Calculations on the aqueous cleavage of the Si-O bond of Si(OH)3-OH by HF (1 further explicit water, etchant at 1 mol/L, an alternative to the lowest path found, associative path) with PBE0-D3(BJ)/SMD//B3LYP-D4 (remark: this method missed its lab check) yield a Gibbs energy barrier at 25 °C (largest rise from the reactants or any minimum reached first) of 82.3 kJ/mol. Calculations on aqueous-phase scission of the yttrium–oxygen bond in YCl2(H2O)-OY(OH)2(H2O) (a molecular model for Y2O3) by H3PO4 (3 further explicit waters, etchant at 1 mol/L, a path on which the metal first binds the new group) with ωB97M-V/C-PCM//B3LYP-D4 (remark: this method missed its lab check; the metal has fewer neighbors than in many solids, so may react far more easily than its film; the metal may hold too few waters; ωB97M-V's barriers on metals are below measured ones; forms with a further bridge, which can be much lower, were left out) yield a Gibbs energy barrier at 25 °C (largest rise from the reactants or any minimum reached first) of 53.6 kJ/mol and a log10 of the Eyring rate per bond in s⁻¹ (25 °C, 1 mol/L of etchant) of 3.4. With ωB97M-V/SMD//B3LYP-D4, we obtain for Ge–Ge scission by F⁻ in aqueous media (germanium modeled as the GeH2(OH)–GeH3 cluster) (3 further explicit waters, etchant at 1 mol/L, an alternative to the lowest path found, associative path) (remark: this method missed its lab check; rough, as a constrained structure stands in for a saddle; ωB97M-V's barriers for Ge and SiGe are far above those from measured etch rates) a Gibbs energy barrier at 25 °C (largest rise from the reactants or any minimum reached first) of 127.3 kJ/mol. Calculations on the aqueous reaction of HCl with [Al(OH)3-NH2]⁻, a cluster representing AlN in base, to break the Al-N bond (3 further explicit waters, etchant at 1 mol/L, its parts already together, a path on which the metal first binds the new group) with PBE0-D3(BJ)/SMD//B3LYP-D4 (remark: this method missed its lab check; the metal has fewer neighbors than in many solids, so may react far more easily than its film; the metal may hold too few waters; ωB97M-V's barriers on metals are below measured ones) yield a Gibbs energy barrier at 25 °C (largest rise from the reactants or any minimum reached first) of 45.3 kJ/mol and a log10 of the Eyring rate per bond in s⁻¹ (25 °C, 1 mol/L of preassociated etchant) of 4.9. With ωB97M-V/C-PCM//B3LYP-D4, we obtain for the aqueous cleavage of the Ga-O bond of Ga(OH)2(H2O)-OGa(OH)2(H2O) (a cluster model of Ga2O3) by oxalic acid (3 further explicit waters, etchant at 1 mol/L, an alternative to the lowest path found, a path on which the metal first binds the new group) (remark: this method missed its lab check; rough, as a constrained structure stands in for a saddle; the metal has fewer neighbors than in many solids, so may react far more easily than its film; the metal may hold too few waters; ωB97M-V's barriers on metals are below measured ones; forms with a further bridge, which can be much lower, were left out) a Gibbs energy barrier at 25 °C (largest rise from the reactants or any minimum reached first) of 76.7 kJ/mol. Calculations on the aqueous cleavage of the Si-C bond of SiF3-CH3 (a cluster model of a low-k organosilicate) by acid hydrolysis with H3O⁺ (6 further explicit waters, etchant at 1 mol/L, associative path) with PBE0-D3(BJ)/SMD//B3LYP-D4 (remark: this method missed its lab check; probably too high, as the hydronium must stay beside the bond) yield a Gibbs energy barrier at 25 °C (largest rise from the reactants or any minimum reached first) of 153.1 kJ/mol and a log10 of the Eyring rate per bond in s⁻¹ (25 °C, 1 mol/L of etchant) of -14.0. Calculations on the aqueous cleavage of the Hf-O bond of Hf(OH)3-OZr(OH)3 (a cluster model of doped or mixed HfO2) by H2O2 (keeping its O-O bond) (3 further explicit waters, etchant at 1 mol/L, a path on which the metal first binds the new group) with LC-ωPBE-D3(BJ)/SMD//B3LYP-D4 (remark: this method missed its lab check; the metal has fewer neighbors than in many solids, so may react far more easily than its film; the metal may hold too few waters; ωB97M-V's barriers on metals are below measured ones; forms with a further bridge, which can be much lower, were left out) yield a Gibbs energy barrier at 25 °C (largest rise from the reactants or any minimum reached first) of 56.1 kJ/mol and a log10 of the Eyring rate per bond in s⁻¹ (25 °C, 1 mol/L of etchant) of 3.0. Calculations on water-induced Ge–Si bond scission in aqueous Ge(GeH3)2(OH)-SiH3 (a molecular model of SiGe) (3 further explicit waters, in pure water, an alternative to the lowest path found, direct path with no adduct) with PBE0-D3(BJ)/SMD//B3LYP-D4 (remark: this method missed its lab check; rough, as a constrained structure stands in for a saddle; ωB97M-V's barriers for Ge and SiGe are far above those from measured etch rates) yield a Gibbs energy barrier at 25 °C (largest rise from the reactants or any minimum reached first) of 161.7 kJ/mol. With ωB97M-V/C-PCM//B3LYP-D4, we obtain for aqueous-phase scission of the tin–oxygen bond in Sn(OH)3-OSn(OH)3 (a molecular model for SnO2) by HBr (3 further explicit waters, etchant at 1 mol/L, its parts already together, a path on which the metal first binds the new group) (remark: this method missed its lab check; the metal has fewer neighbors than in many solids, so may react far more easily than its film; the metal may hold too few waters; ωB97M-V's barriers on metals are below measured ones; forms with a further bridge, which can be much lower, were left out) a Gibbs energy barrier at 25 °C (largest rise from the reactants or any minimum reached first) of 48.2 kJ/mol and a log10 of the Eyring rate per bond in s⁻¹ (25 °C, 1 mol/L of preassociated etchant) of 4.3. Calculations on the aqueous cleavage of the Si-O bond of Si(OH)3-OCH3 (a cluster model of deposited SiO2) by water (3 further explicit waters, in pure water, an alternative to the lowest path found, associative path) with PBE0-D3(BJ)/SMD//B3LYP-D4 (remark: this method missed its lab check) yield a Gibbs energy barrier at 25 °C (largest rise from the reactants or any minimum reached first) of 86.3 kJ/mol. With PBE0-D3(BJ)/SMD//B3LYP-D4, we obtain for Si(CH3)3–OSiH3 + H3PO4 (aqueous Si–O cleavage, low-k organosilicate cluster model) (3 further explicit waters, etchant at 1 mol/L, direct path with no adduct) (remark: this method missed its lab check) a Gibbs energy barrier at 25 °C (largest rise from the reactants or any minimum reached first) of 105.0 kJ/mol and a log10 of the Eyring rate per bond in s⁻¹ (25 °C, 1 mol/L of etchant) of -5.6. With r²SCAN-D4/SMD//B3LYP-D4, we obtain for aqueous-phase scission of the silicon–oxygen bond in Si(OH)3-OSi(OH)3 (a molecular model for SiO2) by H3PO4 (3 further explicit waters, etchant at 1 mol/L, a second alternative to the lowest path found, associative path) (remark: this method missed its lab check) a Gibbs energy barrier at 25 °C (largest rise from the reactants or any minimum reached first) of 65.8 kJ/mol. With ωB97M-V/C-PCM//B3LYP-D4, we obtain for the aqueous cleavage of the Zr-N bond of Zr(OH)3-NH2 (a cluster model of the oxidised surface of a nitride of Zr) by H3PO4 (3 further explicit waters, etchant at 1 mol/L, a path on which the metal first binds the new group) (remark: this method missed its lab check; the metal has fewer neighbors than in many solids, so may react far more easily than its film; the metal may hold too few waters; ωB97M-V's barriers on metals are below measured ones) a Gibbs energy barrier at 25 °C (largest rise from the reactants or any minimum reached first) of 57.8 kJ/mol and a log10 of the Eyring rate per bond in s⁻¹ (25 °C, 1 mol/L of etchant) of 2.7. Calculations on the aqueous cleavage of the Zr-O bond of ZrF3-OZr(OH)3 (a cluster model of ZrO2) by H2O2 (keeping its O-O bond) (3 further explicit waters, etchant at 1 mol/L, an alternative to the lowest path found, a path on which the metal first binds the new group) with ωB97M-V/C-PCM//B3LYP-D4 (remark: this method missed its lab check; the metal has fewer neighbors than in many solids, so may react far more easily than its film; the metal may hold too few waters; ωB97M-V's barriers on metals are below measured ones; forms with a further bridge, which can be much lower, were left out) yield a Gibbs energy barrier at 25 °C (largest rise from the reactants or any minimum reached first) of 57.7 kJ/mol. Calculations on the aqueous cleavage of the Si-Ge bond of Si(GeH3)(OH)2-GeH3 (a cluster model of SiGe) by F⁻ (3 further explicit waters, etchant at 1 mol/L, associative path) with ωB97M-V/C-PCM//B3LYP-D4 (remark: this method missed its lab check; ωB97M-V's barriers for Ge and SiGe are far above those from measured etch rates) yield a Gibbs energy barrier at 25 °C (largest rise from the reactants or any minimum reached first) of 36.4 kJ/mol and a log10 of the Eyring rate per bond in s⁻¹ (25 °C, 1 mol/L of etchant) of 6.4. With ωB97M-V/C-PCM//B3LYP-D4, we obtain for Sn-O scission by HF(aq) in Sn(CH3)(OH)2-OSn(OH)2CH3 (Sn-oxo resist cluster model) (3 further explicit waters, etchant at 1 mol/L, an alternative to the lowest path found, a path on which the metal first binds the new group) (remark: this method missed its lab check; rough, as a constrained structure stands in for a saddle; the metal has fewer neighbors than in many solids, so may react far more easily than its film; the metal may hold too few waters; ωB97M-V's barriers on metals are below measured ones; forms with a further bridge, which can be much lower, were left out) a Gibbs energy barrier at 25 °C (largest rise from the reactants or any minimum reached first) of 68.8 kJ/mol. With LC-ωPBE-D3(BJ)/SMD//B3LYP-D4, we obtain for the aqueous cleavage of the Si-N bond of Si(NHSiH3)2F-NHSiH3 (a cluster model of silicon nitride) by HF with acetic acid (3 further explicit waters, etchant at 1 mol/L, its parts already together, an alternative to the lowest path found, associative path) (remark: this method missed its lab check; ωB97M-V's Si-N barriers are far below those from measured etch rates) a Gibbs energy barrier at 25 °C (largest rise from the reactants or any minimum reached first) of 49.2 kJ/mol. With r²SCAN-D4/SMD//B3LYP-D4, we obtain for aqueous-phase scission of the silicon–nitrogen bond in Si(OH)3-NHCH3 (a molecular model for SiCN) by HF (3 further explicit waters, etchant at 1 mol/L, associative path) (remark: this method missed its lab check; ωB97M-V's Si-N barriers are far below those from measured etch rates) a Gibbs energy barrier at 25 °C (largest rise from the reactants or any minimum reached first) of 19.4 kJ/mol and a log10 of the Eyring rate per bond in s⁻¹ (25 °C, 1 mol/L of etchant) of 9.4. With PBE0-D3(BJ)/SMD//B3LYP-D4, we obtain for the aqueous cleavage of the Sn-O bond of Sn(OH)3-OSn(OH)3 (a cluster model of SnO2) by water (1 further explicit water, in pure water, hydrolysis) (remark: this method missed its lab check; the metal has fewer neighbors than in many solids, so may react far more easily than its film; the metal may hold too few waters; ωB97M-V's barriers on metals are below measured ones; forms with a further bridge, which can be much lower, were left out) a Gibbs energy barrier at 25 °C (largest rise from the reactants or any minimum reached first) of 27.4 kJ/mol and a log10 of the Eyring rate per bond in s⁻¹ (25 °C, in pure water) of 8.0. Calculations on the aqueous cleavage of the Ti-N bond of Ti(OOH)(OH)2-NHTi(OH)3 (a cluster model of titanium nitride in peroxide) by water (3 further explicit waters, in pure water, hydrolysis) with LC-ωPBE-D3(BJ)/SMD//B3LYP-D4 (remark: this method missed its lab check; the metal has fewer neighbors than in many solids, so may react far more easily than its film; the metal may hold too few waters; ωB97M-V's barriers on metals are below measured ones; forms with a further bridge, which can be much lower, were left out) yield a Gibbs energy barrier at 25 °C (largest rise from the reactants or any minimum reached first) of 29.6 kJ/mol and a log10 of the Eyring rate per bond in s⁻¹ (25 °C, in pure water) of 7.6. With PBE0-D3(BJ)/SMD//B3LYP-D4, we obtain for Si–Ge bond oxidation in Si(GeH3)3-GeH3 (SiGe cluster model) by aqueous H2O2 (3 further explicit waters, etchant at 1 mol/L, multistep oxidation) (remark: this method missed its lab check; ωB97M-V's barriers for Ge and SiGe are far above those from measured etch rates) a Gibbs energy barrier at 25 °C (largest rise from the reactants or any minimum reached first) of 128.7 kJ/mol and a log10 of the Eyring rate per bond in s⁻¹ (25 °C, 1 mol/L of etchant) of -9.8. Calculations on the Si-N cleavage reaction in the SiN_x wet etch by aqueous NH3 (model cluster Si(NH2)2F-NHSiH3) (3 further explicit waters, etchant at 1 mol/L, associative path) with ωB97M-V/C-PCM//B3LYP-D4 (remark: this method missed its lab check; probably overstates the barrier, as another protonated group would leave first; ωB97M-V's Si-N barriers are far below those from measured etch rates) yield a Gibbs energy barrier at 25 °C (largest rise from the reactants or any minimum reached first) of 98.9 kJ/mol and a log10 of the Eyring rate per bond in s⁻¹ (25 °C, 1 mol/L of etchant) of -4.5. Calculations on the Si-C bond-breaking step in wet etching of low-k SiCOH (modeled by the Si(OSiH3)3-CH3 cluster) by aqueous NH2O⁻ (3 further explicit waters, etchant at 1 mol/L, associative path) with ωB97M-V/SMD//B3LYP-D4 (remark: this method missed its lab check; B3LYP-D4 and ωB97M-V disagree, so the saddle may be misplaced) yield a Gibbs energy barrier at 25 °C (largest rise from the reactants or any minimum reached first) of 121.7 kJ/mol, a log10 of the Eyring rate per bond in s⁻¹ (25 °C, 1 mol/L of etchant) of -8.5 and a log10 of the second-order Eyring rate constant per bond in L mol⁻¹ s⁻¹ (25 °C, dilute limit) of -8.5. With ωB97M-V/SMD//B3LYP-D4, we obtain for the aqueous cleavage of the Si-O bond of SiH(SiH3)2-OH (a cluster model of silicon) by F⁻ (3 further explicit waters, etchant at 1 mol/L, associative path) (remark: this method missed its lab check) a Gibbs energy barrier at 25 °C (largest rise from the reactants or any minimum reached first) of 83.5 kJ/mol, a log10 of the Eyring rate per bond in s⁻¹ (25 °C, 1 mol/L of etchant) of -1.8 and a log10 of the second-order Eyring rate constant per bond in L mol⁻¹ s⁻¹ (25 °C, dilute limit) of -1.8. With PBE0-D3(BJ)/SMD//B3LYP-D4, we obtain for aqueous Si–Si hydrolysis of the silicon model cluster SiH(SiH3)2–SiH3 (3 further explicit waters, in pure water, direct path with no adduct) (remark: this method missed its lab check) a Gibbs energy barrier at 25 °C (largest rise from the reactants or any minimum reached first) of 137.1 kJ/mol and a log10 of the Eyring rate per bond in s⁻¹ (25 °C, in pure water) of -11.2. With ωB97M-V/C-PCM//B3LYP-D4, we obtain for the aqueous cleavage of the Si-O bond of Si(CH(CH3)2)(OH)2-OSiH3 (a cluster model of a low-k film or a silane's monolayer) by water (helped by H3PO4) (3 further explicit waters, etchant at 1 mol/L, associative path) (remark: this method missed its lab check) a Gibbs energy barrier at 25 °C (largest rise from the reactants or any minimum reached first) of 111.1 kJ/mol and a log10 of the Eyring rate per bond in s⁻¹ (25 °C, 1 mol/L of etchant) of -6.7. With LC-ωPBE-D3(BJ)/SMD//B3LYP-D4, we obtain for the cleavage of the Si–O bond by aqueous HF2⁻ in the SiF3-OSi(OH)3 cluster model of SiO2 (3 further explicit waters, etchant at 1 mol/L, associative path) (remark: this method missed its lab check) a Gibbs energy barrier at 25 °C (largest rise from the reactants or any minimum reached first) of 30.2 kJ/mol and a log10 of the Eyring rate per bond in s⁻¹ (25 °C, 1 mol/L of etchant) of 7.5. Calculations on the aqueous cleavage of the Si-B bond of Si(OH)3-BH3⁻ (a cluster model of boron-doped silicon) by HF2⁻ (3 further explicit waters, etchant at 1 mol/L, direct path with no adduct) with DLPNO-CCSD(T)/CBS//B3LYP-D4 plus ωB97M-V/SMD solvation (remark: this method missed its lab check; continuum solvation is poor at so high a charge) yield a Gibbs energy barrier at 25 °C (largest rise from the reactants or any minimum reached first) of 110.9 kJ/mol and a log10 of the Eyring rate per bond in s⁻¹ (25 °C, 1 mol/L of etchant) of -6.6. Calculations on H3PO4-assisted hydrolysis of the Si–O bond in Si(CH3)(OH)2-OSi(OH)3 (a low-k organosilicate cluster model) in aqueous solution (3 further explicit waters, etchant at 1 mol/L, direct path with no adduct) with r²SCAN-D4/SMD//B3LYP-D4 (remark: this method missed its lab check) yield a Gibbs energy barrier at 25 °C (largest rise from the reactants or any minimum reached first) of 73.4 kJ/mol and a log10 of the Eyring rate per bond in s⁻¹ (25 °C, 1 mol/L of etchant) of -0.1. With PBE0-D3(BJ)/SMD//B3LYP-D4, we obtain for the reaction of the OH⁻ ion with GeH2(SiH3)-H (a cluster model of SiGe) in water that breaks the Ge-H bond (3 further explicit waters, etchant at 1 mol/L, an alternative to the lowest path found, direct path with no adduct) (remark: this method missed its lab check; ωB97M-V's barriers for Ge and SiGe are far above those from measured etch rates) a Gibbs energy barrier at 25 °C (largest rise from the reactants or any minimum reached first) of 130.0 kJ/mol. With DLPNO-CCSD(T)/CBS//B3LYP-D4 plus ωB97M-V/SMD solvation, we obtain for water-induced Si–O bond scission in aqueous Si(OH)3-OSiH3 (a molecular model of SiO2) (1 further explicit water, in pure water, associative path) (remark: this method missed its lab check) a Gibbs energy barrier at 25 °C (largest rise from the reactants or any minimum reached first) of 121.7 kJ/mol and a log10 of the Eyring rate per bond in s⁻¹ (25 °C, in pure water) of -8.5. With LC-ωPBE-D3(BJ)/SMD//B3LYP-D4, we obtain for the wet-etch step in which aqueous OH⁻ cleaves SiHF2-H at the Si-H bond (3 further explicit waters, etchant at 1 mol/L, an alternative to the lowest path found, associative path) (remark: this method missed its lab check; rough, as a constrained structure stands in for a saddle) a Gibbs energy barrier at 25 °C (largest rise from the reactants or any minimum reached first) of 91.5 kJ/mol.